Computed values

We ran r²SCAN on Zn at the Ru(0001)/bcc Ta(110) coincidence interface (minimum-energy site, one solute / 0.76 nm², 6:5 surface supercell match, θ = 19.5°, Ta strains 0.2% and -1.8%) (remark: an idealized interface, with no sites tried inside the Ta) and found that its shortest Zn-Ru distance from the solute is 2.57 Å, its shortest Zn-Ta distance from the solute is 2.67 Å, its Bader charge of the Zn solute is 0.08 e and its Voronoi volume of the Zn solute is 14.5 Å³.